amorphous ternary oxide containing gallium and zinc in a mole ratio of 1 to 1, O atom (bonded to 2 Ga and 1 Zn; 2.84 Å from the defect) at an O vacancy (charge 0; the missing O was bonded to 2 Ga and 1 Zn; nearest metals Ga at 1.5 Å, Ga at 1.6 Å, Zn at 2.3 Å, Zn at 3.3 Å and Ga at 3.6 Å)
functional: r²SCAN
remark: not checked against measurements; a learned potential made the glass; with the core hole its sign may differ
ΔEB(O 1s, initial state) with respect to the pristine-film O average: -0.53 eV
ΔEB(O 1s, initial state) with respect to the same site in the defect-free cell: -0.02 eV

amorphous mixed oxide of indium, gallium and zinc in the atomic proportions 2:1:1, O atom (bonded to 4 In; 3.95 Å from the defect) at interstitial H (charge +1; as a hydroxyl; nearest metals Ga at 2.3 Å, In at 2.6 Å, In at 2.8 Å, Ga at 3.1 Å and In at 3.2 Å)
functional: r²SCAN
remark: not checked against measurements; a learned potential made the glass; includes a lasting rearrangement of the glass; without the cell's charged background, about 0.2 eV higher per unit of positive charge; with the core hole its sign may differ
ΔEB(O 1s, initial state) with respect to the pristine-film O average: -0.27 eV
ΔEB(O 1s, initial state) with respect to the same site in the defect-free cell: 0.14 eV

amorphous ternary oxide containing indium and zinc in a mole ratio of 2 to 1, O atom (bonded to 4 In; 3.00 Å from the defect) at an O vacancy with one H 2.8 Å away (charge -1; as H on metal; the missing O was bonded to 3 In; the metals nearest to the vacant site are In at 1.4 Å, Zn at 2.0 Å, Zn at 2.4 Å, In at 2.5 Å and Zn at 3.2 Å)
functional: r²SCAN
remark: not checked against measurements; a learned potential made the glass; the structure isn't a minimum in HSE06; it may ionize in a larger cell; metals trap two of the electrons, and in HSE06 such forms are almost never as stable as charge +1; without the cell's charged background, about 0.2 eV higher per unit of positive charge; with the core hole its sign may differ
ΔEB(O 1s, initial state) with respect to the pristine-film O average: 0.13 eV
ΔEB(O 1s, initial state) with respect to the same site in the defect-free cell: -0.01 eV

amorphous mixed oxide of indium, gallium and zinc in the atomic proportions 2:3:1, O atom (bonded to 2 In and 1 Ga; 3.56 Å from the defect) at interstitial H (charge -1; as H on metal; nearest metals Zn at 1.7 Å, Ga at 2.0 Å, In at 2.2 Å, In at 2.3 Å and Zn at 2.9 Å)
functional: r²SCAN
remark: not checked against measurements; a learned potential made the glass; usually not the lowest form at this charge; without the cell's charged background, about 0.2 eV higher per unit of positive charge; with the core hole its sign may differ
ΔEB(O 1s, initial state) with respect to the pristine-film O average: -0.12 eV
ΔEB(O 1s, initial state) with respect to the same site in the defect-free cell: -0.09 eV

amorphous InGaZnO4 cooled from the melt at 3 K/ps, O atom (bonded to 2 In, 1 Ga and 1 Zn; 3.35 Å from the defect) at an O vacancy holding one H (charge -1; as H on metal; the missing O was bonded to 1 In, 1 Ga and 2 Zn; nearest metals Zn at 1.3 Å, Ga at 1.9 Å, Zn at 1.9 Å, In at 2.6 Å and Ga at 3.2 Å)
functional: r²SCAN
remark: not checked against measurements; a learned potential made the glass; it may ionize in a larger cell; metals trap two of the electrons, and in HSE06 such forms are almost never as stable as charge +1; without the cell's charged background, about 0.2 eV higher per unit of positive charge; with the core hole its sign may differ
ΔEB(O 1s, initial state) with respect to the pristine-film O average: -0.20 eV
ΔEB(O 1s, initial state) with respect to the same site in the defect-free cell: -0.24 eV

amorphous ternary oxide containing indium and zinc in a mole ratio of 1 to 3, O atom (bonded to 1 In and 3 Zn; 3.91 Å from the defect) at interstitial H (charge -1; as H on metal; nearest metals Zn at 1.6 Å, Zn at 2.4 Å, Zn at 2.4 Å, Zn at 2.7 Å and Zn at 3.2 Å)
functional: r²SCAN
remark: not checked against measurements; a learned potential made the glass; usually not the lowest form at this charge; includes a lasting rearrangement of the glass; without the cell's charged background, about 0.2 eV higher per unit of positive charge; with the core hole its sign may differ
ΔEB(O 1s, initial state) with respect to the pristine-film O average: 0.23 eV
ΔEB(O 1s, initial state) with respect to the same site in the defect-free cell: 0.02 eV

amorphous ternary oxide containing indium and gallium in a mole ratio of 1 to 2, O atom (neighbours Ga at 1.78 Å (which has 4 O), Ga at 1.84 Å (4 O), In at 2.25 Å (6 O); 3.31 Å from the defect) at an O vacancy holding one H (charge -1; as H on metal; the missing O was bonded to 3 Ga; nearest metals Ga at 2.0 Å, Ga at 2.0 Å, Ga at 2.6 Å, In at 3.2 Å and Ga at 3.3 Å)
functional: r²SCAN
remark: not checked against measurements; a learned potential made the glass; metals trap two of the electrons, and in HSE06 such forms are almost never as stable as charge +1; without the cell's charged background, about 0.2 eV higher per unit of positive charge; with the core hole its sign may differ
ΔEB(O 1s, initial state) with respect to the pristine-film O average: 0.04 eV
ΔEB(O 1s, initial state) with respect to the same site in the defect-free cell: -0.41 eV

am-In2O3, O atom (bonded to 4 In; 3.75 Å from the defect) at interstitial H (charge -1; as H on metal; nearest metals In at 2.1 Å, In at 2.2 Å, In at 2.4 Å, In at 2.5 Å and In at 3.2 Å)
functional: r²SCAN
remark: not checked against measurements; a learned potential made the glass; usually not the lowest form at this charge; includes a lasting rearrangement of the glass; without the cell's charged background, about 0.2 eV higher per unit of positive charge; with the core hole its sign may differ
ΔEB(O 1s, initial state) with respect to the pristine-film O average: -0.02 eV
ΔEB(O 1s, initial state) with respect to the same site in the defect-free cell: -0.37 eV

amorphous ternary oxide containing indium and gallium in a mole ratio of 3 to 1, O atom (bonded to 3 In and 1 Ga; to 2 In and 2 Ga without the defect; 3.57 Å from the defect) at an O vacancy (charge 0; the missing O was bonded to 2 In and 2 Ga; nearest metals Ga at 1.7 Å, In at 2.3 Å, Ga at 2.4 Å, In at 2.5 Å and Ga at 3.5 Å)
functional: r²SCAN
remark: not checked against measurements; a learned potential made the glass; the structure isn't a minimum in HSE06; it may ionize in a larger cell; with the core hole its sign may differ
ΔEB(O 1s, initial state) with respect to the pristine-film O average: -0.06 eV
ΔEB(O 1s, initial state) with respect to the same site in the defect-free cell: -0.31 eV

amorphous Ga-Zn oxide (Ga:Zn = 1:2), O atom (neighbours Ga at 1.89 Å (which has 4 O), Zn at 1.91 Å (3 O), Zn at 2.08 Å (4 O), Zn at 2.11 Å (4 O); 2.95 Å from the defect) at an O vacancy holding one H (charge +1; as H on metal; the missing O was bonded to 1 Ga and 2 Zn; nearest metals Ga at 1.8 Å, Zn at 1.9 Å, Zn at 2.6 Å, Zn at 3.4 Å and Ga at 3.4 Å)
functional: r²SCAN
remark: not checked against measurements; a learned potential made the glass; without the cell's charged background, about 0.2 eV higher per unit of positive charge; with the core hole its sign may differ
ΔEB(O 1s, initial state) with respect to the pristine-film O average: 0.67 eV
ΔEB(O 1s, initial state) with respect to the same site in the defect-free cell: 0.27 eV

amorphous ternary oxide containing gallium and zinc in a mole ratio of 2 to 1, O atom (bonded to 3 Ga; 3.71 Å from the defect) at interstitial H (charge -1; as H on metal; nearest metals Ga at 1.7 Å, Ga at 1.8 Å, Zn at 2.7 Å, Zn at 3.0 Å and Ga at 3.1 Å)
functional: r²SCAN
remark: not checked against measurements; a learned potential made the glass; usually not the lowest form at this charge; without the cell's charged background, about 0.2 eV higher per unit of positive charge; with the core hole its sign may differ
ΔEB(O 1s, initial state) with respect to the pristine-film O average: -0.11 eV
ΔEB(O 1s, initial state) with respect to the same site in the defect-free cell: -0.20 eV

amorphous In-Ga-Zn oxide (In:Ga:Zn = 1:1:2), O atom (bonded to 3 In and 1 Zn; 2.86 Å from the defect) at an O vacancy (charge +2; the missing O was bonded to 2 In and 2 Zn; nearest metals Zn at 1.8 Å, In at 2.3 Å, In at 2.3 Å, Zn at 2.8 Å and Ga at 3.3 Å)
functional: r²SCAN
remark: not checked against measurements; a learned potential made the glass; without the cell's charged background, about 0.2 eV higher per unit of positive charge; with the core hole its sign may differ
ΔEB(O 1s, initial state) with respect to the pristine-film O average: 0.03 eV
ΔEB(O 1s, initial state) with respect to the same site in the defect-free cell: -0.23 eV

amorphous ternary oxide containing gallium and zinc in a mole ratio of 1 to 5, O atom (bonded to 4 Zn; 3.20 Å from the defect) at an O vacancy holding one H (charge +1; as H on metal; the missing O was bonded to 4 Zn; nearest metals Zn at 1.8 Å, Zn at 1.9 Å, Zn at 2.6 Å, Zn at 2.7 Å and Zn at 3.1 Å)
functional: r²SCAN
remark: not checked against measurements; a learned potential made the glass; without the cell's charged background, about 0.2 eV higher per unit of positive charge; with the core hole its sign may differ
ΔEB(O 1s, initial state) with respect to the pristine-film O average: -0.14 eV
ΔEB(O 1s, initial state) with respect to the same site in the defect-free cell: -0.14 eV

amorphous mixed oxide of indium, gallium and zinc in the atomic proportions 3:2:1, O atom (bonded to 2 In and 2 Ga; 2.48 Å from the defect) at an O vacancy holding one H (charge +1; as H on metal; the missing O was bonded to 3 In and 1 Ga; nearest metals In at 2.1 Å, In at 2.3 Å, In at 2.3 Å, Ga at 2.4 Å and Ga at 3.7 Å)
functional: r²SCAN
remark: not checked against measurements; a learned potential made the glass; without the cell's charged background, about 0.2 eV higher per unit of positive charge; with the core hole its sign may differ
ΔEB(O 1s, initial state) with respect to the pristine-film O average: 0.75 eV
ΔEB(O 1s, initial state) with respect to the same site in the defect-free cell: 0.42 eV

amorphous mixed oxide of indium, gallium and zinc in the atomic proportions 1:4:1, O atom (bonded to 3 In; 2.74 Å from the defect) at interstitial H (charge +1; as a hydroxyl; nearest metals Ga at 2.2 Å, Zn at 2.4 Å, Ga at 2.7 Å, In at 2.8 Å and In at 2.9 Å)
functional: r²SCAN
remark: not checked against measurements; a learned potential made the glass; without the cell's charged background, about 0.2 eV higher per unit of positive charge; with the core hole its sign may differ
ΔEB(O 1s, initial state) with respect to the pristine-film O average: -0.59 eV
ΔEB(O 1s, initial state) with respect to the same site in the defect-free cell: 0.20 eV

amorphous mixed oxide of indium, gallium and zinc in the atomic proportions 5:1:3, O atom (bonded to 2 In and 2 Zn; 3.86 Å from the defect) at an O vacancy holding one H (charge -1; as H on metal; the missing O was bonded to 4 In; nearest metals In at 1.7 Å, In at 1.8 Å, In at 2.2 Å, In at 2.4 Å and Zn at 3.2 Å)
functional: r²SCAN
remark: not checked against measurements; a learned potential made the glass; it may ionize in a larger cell; metals trap two of the electrons, and in HSE06 such forms are almost never as stable as charge +1; without the cell's charged background, about 0.2 eV higher per unit of positive charge; with the core hole its sign may differ
ΔEB(O 1s, initial state) with respect to the pristine-film O average: 0.13 eV
ΔEB(O 1s, initial state) with respect to the same site in the defect-free cell: 0.07 eV

amorphous mixed oxide of indium, gallium and zinc in the atomic proportions 3:1:1, O atom (bonded to 2 In and 2 Zn; 2.97 Å from the defect) at an O vacancy holding one H (charge +1; as H on metal; the missing O was bonded to 3 In and 1 Zn; nearest metals In at 2.1 Å, In at 2.2 Å, Zn at 2.6 Å, In at 2.7 Å and Zn at 2.9 Å)
functional: r²SCAN
remark: not checked against measurements; a learned potential made the glass; without the cell's charged background, about 0.2 eV higher per unit of positive charge; with the core hole its sign may differ
ΔEB(O 1s, initial state) with respect to the pristine-film O average: 0.05 eV
ΔEB(O 1s, initial state) with respect to the same site in the defect-free cell: 0.14 eV

amorphous In-Ga oxide (In:Ga = 1:5), O atom (bonded to 1 In and 2 Ga; 3.67 Å from the defect) at interstitial H (charge -1; as a hydroxyl; nearest metals Ga at 2.3 Å, Ga at 2.7 Å, Ga at 2.7 Å, Ga at 2.7 Å and In at 2.8 Å)
functional: r²SCAN
remark: not checked against measurements; a learned potential made the glass; metals trap two of the electrons, and in HSE06 such forms are almost never as stable as charge +1; includes a lasting rearrangement of the glass; without the cell's charged background, about 0.2 eV higher per unit of positive charge; with the core hole its sign may differ
ΔEB(O 1s, initial state) with respect to the pristine-film O average: -0.56 eV
ΔEB(O 1s, initial state) with respect to the same site in the defect-free cell: 0.08 eV

amorphous mixed oxide of indium, gallium and zinc in the atomic proportions 1:3:2, O atom (neighbours Ga at 1.85 Å (which has 4 O), Ga at 1.90 Å (4 O), Zn at 2.19 Å (5 O), Ga at 2.26 Å (5 O); 3.11 Å from the defect) at an O vacancy with one H 3.9 Å away (charge -1; as H on metal; the missing O was bonded to 1 Ga and 3 Zn; the metals nearest to the vacant site are Ga at 1.6 Å, Zn at 1.6 Å, Ga at 2.0 Å, Ga at 3.2 Å and Ga at 3.3 Å)
functional: r²SCAN
remark: not checked against measurements; a learned potential made the glass; it may ionize in a larger cell; metals trap two of the electrons, and in HSE06 such forms are almost never as stable as charge +1; without the cell's charged background, about 0.2 eV higher per unit of positive charge; with the core hole its sign may differ
ΔEB(O 1s, initial state) with respect to the pristine-film O average: 0.02 eV
ΔEB(O 1s, initial state) with respect to the same site in the defect-free cell: -0.52 eV

amorphous mixed oxide of indium, gallium and zinc in the atomic proportions 3:1:2, O atom (bonded to 2 In and 1 Ga; 2.79 Å from the defect) at interstitial H (charge -1; as a hydroxyl; nearest metals Ga at 2.3 Å, In at 2.6 Å, In at 2.8 Å, In at 2.8 Å and Ga at 3.0 Å)
functional: r²SCAN
remark: not checked against measurements; a learned potential made the glass; it may ionize in a larger cell; metals trap two of the electrons, and in HSE06 such forms are almost never as stable as charge +1; without the cell's charged background, about 0.2 eV higher per unit of positive charge; with the core hole its sign may differ
ΔEB(O 1s, initial state) with respect to the pristine-film O average: -0.35 eV
ΔEB(O 1s, initial state) with respect to the same site in the defect-free cell: -0.31 eV

amorphous ternary oxide containing indium and gallium in a mole ratio of 2 to 1, O atom (bonded to 3 In and 1 Ga; 2.99 Å from the defect) at interstitial H (charge -1; as a hydroxyl; nearest metals In at 2.4 Å, Ga at 2.4 Å, In at 2.6 Å, In at 2.6 Å and In at 3.1 Å)
functional: r²SCAN
remark: not checked against measurements; a learned potential made the glass; metals trap two of the electrons, and in HSE06 such forms are almost never as stable as charge +1; includes a lasting rearrangement of the glass; without the cell's charged background, about 0.2 eV higher per unit of positive charge; with the core hole its sign may differ
ΔEB(O 1s, initial state) with respect to the pristine-film O average: -0.24 eV
ΔEB(O 1s, initial state) with respect to the same site in the defect-free cell: -0.03 eV

amorphous In-Zn oxide (In:Zn = 1:1), O atom (bonded to 3 In; 3.54 Å from the defect) at an O vacancy with one H 2.0 Å away (charge -1; as H on metal; the missing O was bonded to 3 In and 1 Zn; the metals nearest to the vacant site are Zn at 1.5 Å, In at 2.0 Å, In at 2.3 Å, In at 2.8 Å and In at 3.0 Å)
functional: r²SCAN
remark: not checked against measurements; a learned potential made the glass; it may ionize in a larger cell; metals trap two of the electrons, and in HSE06 such forms are almost never as stable as charge +1; without the cell's charged background, about 0.2 eV higher per unit of positive charge; with the core hole its sign may differ
ΔEB(O 1s, initial state) with respect to the pristine-film O average: -0.21 eV
ΔEB(O 1s, initial state) with respect to the same site in the defect-free cell: 0.03 eV

amorphous ternary oxide containing indium and gallium in a mole ratio of 1 to 1, O atom (bonded to 2 In and 1 Ga; 3.79 Å from the defect) at interstitial H (charge +1; as a hydroxyl; nearest metals In at 2.5 Å, Ga at 2.5 Å, Ga at 2.7 Å, Ga at 3.1 Å and Ga at 3.1 Å)
functional: r²SCAN
remark: not checked against measurements; a learned potential made the glass; includes a lasting rearrangement of the glass; without the cell's charged background, about 0.2 eV higher per unit of positive charge; with the core hole its sign may differ
ΔEB(O 1s, initial state) with respect to the pristine-film O average: -0.15 eV
ΔEB(O 1s, initial state) with respect to the same site in the defect-free cell: 0.04 eV

amorphous ternary oxide containing indium and zinc in a mole ratio of 1 to 2, O atom (bonded to 2 In and 2 Zn; 3.35 Å from the defect) at an O vacancy (charge 0; the missing O was bonded to 2 In and 2 Zn; nearest metals Zn at 2.1 Å, Zn at 2.2 Å, In at 2.3 Å, In at 2.6 Å and Zn at 3.3 Å)
functional: r²SCAN
remark: not checked against measurements; a learned potential made the glass; with the core hole its sign may differ
ΔEB(O 1s, initial state) with respect to the pristine-film O average: 0.13 eV
ΔEB(O 1s, initial state) with respect to the same site in the defect-free cell: 0.00 eV

amorphous mixed oxide of indium, gallium and zinc in the atomic proportions 2:1:3, O atom (of a hydroxyl; neighbours In at 2.16 Å (which has 6 O), Zn at 2.21 Å (5 O), In at 2.27 Å (6 O); H at 0.993 Å; 0.99 Å from the defect) at interstitial H (charge -1; as a hydroxyl; nearest metals Zn at 2.4 Å, Ga at 2.4 Å, In at 2.6 Å, In at 2.8 Å and Zn at 3.0 Å)
functional: r²SCAN
remark: not checked against measurements; a learned potential made the glass; metals trap two of the electrons, and in HSE06 such forms are almost never as stable as charge +1; without the cell's charged background, about 0.2 eV higher per unit of positive charge; with the core hole its sign may differ
ΔEB(O 1s, initial state) with respect to the pristine-film O average: 0.55 eV
ΔEB(O 1s, initial state) with respect to the same site in the defect-free cell: 0.58 eV

amorphous mixed oxide of indium, gallium and zinc in the atomic proportions 1:2:1, O atom (bonded to 1 Ga and 2 Zn; 3.14 Å from the defect) at interstitial H (charge -1; as H on metal; nearest metals Zn at 1.6 Å, Zn at 1.8 Å, Zn at 2.9 Å, In at 3.3 Å and Ga at 3.5 Å)
functional: r²SCAN
remark: not checked against measurements; a learned potential made the glass; usually not the lowest form at this charge; includes a lasting rearrangement of the glass; without the cell's charged background, about 0.2 eV higher per unit of positive charge; with the core hole its sign may differ
ΔEB(O 1s, initial state) with respect to the pristine-film O average: -0.30 eV
ΔEB(O 1s, initial state) with respect to the same site in the defect-free cell: -0.10 eV

amorphous mixed oxide of indium, gallium and zinc in the atomic proportions 4:2:3, O vacancy (charge 0)
functional: r²SCAN
remark: not checked against measurements; a learned potential made the glass; with the core hole its sign may differ; some sites may ionize in a larger cell; some sites include a lasting rearrangement of the glass
site-averaged initial-state chemical shift of the O 1s binding energy (mean for neighbouring O atoms up to 4 Å from the defect, relative to their own defect-free values, 23 defect sites): 0.03 eV
defect-induced change in the average initial-state 1s binding energy of the same oxygen atoms within 4 Å of the defect (minimum across 23 sites): -0.17 eV
maximum over 23 defect sites of the mean initial-state O 1s core-level binding-energy shift of O atoms within 4 Å of the defect, relative to the same atoms without the defect: 0.20 eV
O 1s initial-state core-level shift, 1σ across 23 sites, per-site mean over O within 4 Å of the defect, relative to the same atoms without the defect: 0.08 eV

amorphous mixed oxide of indium, gallium and zinc in the atomic proportions 5:1:6, O atom (bonded to 2 In and 2 Zn; to 2 In and 1 Zn without the defect; 3.92 Å from the defect) at an O vacancy holding one H (charge -1; as H on metal; the missing O was bonded to 3 In and 1 Ga; nearest metals In at 2.2 Å, In at 2.6 Å, Ga at 2.7 Å, In at 2.8 Å and In at 3.3 Å)
functional: r²SCAN
remark: not checked against measurements; a learned potential made the glass; it may ionize in a larger cell; metals trap two of the electrons, and in HSE06 such forms are almost never as stable as charge +1; without the cell's charged background, about 0.2 eV higher per unit of positive charge; with the core hole its sign may differ
ΔEB(O 1s, initial state) with respect to the pristine-film O average: -0.06 eV
ΔEB(O 1s, initial state) with respect to the same site in the defect-free cell: 0.35 eV

amorphous mixed oxide of indium, gallium and zinc in the atomic proportions 1:1:4, O atom (bonded to 1 In and 3 Zn; 3.73 Å from the defect) at interstitial H (charge -1; as a hydroxyl; nearest metals Zn at 2.3 Å, Zn at 2.7 Å, Zn at 2.7 Å, Ga at 2.8 Å and In at 2.8 Å)
functional: r²SCAN
remark: not checked against measurements; a learned potential made the glass; metals trap two of the electrons, and in HSE06 such forms are almost never as stable as charge +1; includes a lasting rearrangement of the glass; without the cell's charged background, about 0.2 eV higher per unit of positive charge; with the core hole its sign may differ
ΔEB(O 1s, initial state) with respect to the pristine-film O average: -0.13 eV
ΔEB(O 1s, initial state) with respect to the same site in the defect-free cell: -0.10 eV

amorphous Ga-Zn oxide (Ga:Zn = 5:1), O atom (bonded to 3 Ga and 1 Zn; to 3 Ga without the defect; 2.77 Å from the defect) at an O vacancy with one H 2.9 Å away (charge -1; as H on metal; the missing O was bonded to 3 Ga; the metals nearest to the vacant site are Ga at 1.5 Å, Ga at 1.6 Å, Ga at 2.1 Å, Ga at 3.1 Å and Ga at 3.5 Å)
functional: r²SCAN
remark: not checked against measurements; a learned potential made the glass; metals trap two of the electrons; without the cell's charged background, about 0.2 eV higher per unit of positive charge; with the core hole its sign may differ
ΔEB(O 1s, initial state) with respect to the pristine-film O average: 0.39 eV
ΔEB(O 1s, initial state) with respect to the same site in the defect-free cell: 0.11 eV

amorphous mixed oxide of indium, gallium and zinc in the atomic proportions 4:1:1, O atom (bonded to 3 In; to 3 In and 1 Ga without the defect; 2.73 Å from the defect) at an O vacancy holding one H (charge -1; as H on metal; the missing O was bonded to 1 In and 2 Ga; nearest metals Ga at 1.6 Å, In at 1.7 Å, Ga at 2.1 Å, In at 3.5 Å and In at 3.6 Å)
functional: r²SCAN
remark: not checked against measurements; a learned potential made the glass; it may ionize in a larger cell; metals trap two of the electrons, and in HSE06 such forms are almost never as stable as charge +1; without the cell's charged background, about 0.2 eV higher per unit of positive charge; with the core hole its sign may differ
ΔEB(O 1s, initial state) with respect to the pristine-film O average: -0.44 eV
ΔEB(O 1s, initial state) with respect to the same site in the defect-free cell: -0.19 eV

amorphous ternary oxide containing indium and zinc in a mole ratio of 5 to 1, O atom (bonded to 4 In; 3.20 Å from the defect) at interstitial H (charge -1; as H on metal; nearest metals In at 1.8 Å, In at 1.9 Å, Zn at 2.2 Å, Zn at 3.5 Å and In at 3.5 Å)
functional: r²SCAN
remark: not checked against measurements; a learned potential made the glass; usually not the lowest form at this charge; without the cell's charged background, about 0.2 eV higher per unit of positive charge; with the core hole its sign may differ
ΔEB(O 1s, initial state) with respect to the pristine-film O average: -0.07 eV
ΔEB(O 1s, initial state) with respect to the same site in the defect-free cell: -0.16 eV